Q: What does HSE06 give for a film of tetragonal AgInSe2(110) on cubic InP(110) (remark: not checked against measurements)?
A: The hole barrier from AgInSe2 into InP is -0.06 eV and the electron barrier from InP into AgInSe2 is -0.56 eV.

Q: What does r2SCAN+rVV10 give for tetragonal WSi2(110)/α-BaCu2S2(001) (remark: this method failed a lab check: work of separation)?
A: The work per unit area to separate the interface into two free surfaces is 2.15 J m-2.

Q: What does r2SCAN give for Hf5Sn3 on InGaP2(001)?
A: The interface energy per unit area is -0.32 J m-2.

Task: estimate the r2SCAN result for Ti5Si3 on a Si(111) substrate, with Mg segregated at the interface.
Answer: interface energy per unit area 0.94 J m-2